Formula; System; Theory; Remark; Spectral weight kept by the unfolded band (at the Fermi surface) [%]; Share of the band on Br (at the Fermi surface) [%]; Share of the band on the replaced atom before doping (at the Fermi surface) [%]
R3m InGaZnO4 with 6.25% of the O atoms replaced by Br (3.1×10²¹ cm⁻³); Ga/Zn layer-ordered crystal, charge-neutral dopants repeated periodically, Ga_1Zn_3-coordinated site of symmetry 3m, cell at the pristine-host r2SCAN lattice, spin-orbit omitted; HSE06 on r2SCAN geometries; "not checked against measurements; the structure may be peculiar to so small a cell"; 66; 1.0; 2.5